3C-SiC in F-43m, -2.4% strain applied along the [001] axis | MACE-MPA-0 (machine-learned potential) | energy relative to the unstrained structure 4.638 meV atom⁻¹ | uniaxial normal stress (compression negative) -5.792 GPa
TiMoS4 in P-6m2, -1.5% uniaxial strain along [1-100] | rev-vdW-DF2 (remark: doubtful) | near-Fermi-level density of states (DOS, window half-width ≈ 0.2 eV) 0.176 states/eV per atom
C5 Nb1 Si4 in Imm2 | GFN1-xTB (tight binding) | near-Fermi-level density of states (DOS, window half-width ≈ 0.2 eV) 0.629 states/eV per atom
BiRuO3 in R3c | SevenNet-l3i5 (machine-learned potential) | cell volume per atom 13 A^3/atom